With PET-OMat-S (machine-learned potential), we obtain for Heusler VMn2Al a volume of 12.3 Å³ per atom.